First-principles data

| Crystal | Symmetry | System | Functional | dNN(N) in the bulk [Å] | net charge on the nitrogen atom from Löwdin population analysis, in the bulk [e] |
|---|---|---|---|---|---|
| Ag | Fm-3m | nitrogen interstitial at an edge dislocation with Burgers vector b = 1/2⟨110⟩, slip vector 1/2⟨110⟩ on (111), line sense along ⟨112⟩, one defect per 9.9 Å of dislocation length | PBEsol | 2.17 | -1.18 |